{"compound": "La5Pb3", "space_group": "#193", "method": "DFT (r2SCAN)", "largest atom-resolved magnetic moment [μ_B]": 0.36, "spontaneous magnetization [T]": 0.12, "absolute value of the spin polarization at EF [%]": 72, "lowest energy among non-FM spin configurations, referenced to FM [meV per magnetic atom]": 16}
{"compound": "Tc6N", "space_group": "#162", "method": "DFT (r2SCAN)", "magnetic moment [Bohr magnetons per atom]": 0.00}
{"compound": "EuBeGe", "space_group": "#194", "method": "DFT (r2SCAN)", "magnetic moment [Bohr magnetons per atom]": 2.34}
{"compound": "RbLi2Sb", "space_group": "#225", "method": "DFT (r2SCAN)", "calculated energy gap [eV]": 1.56}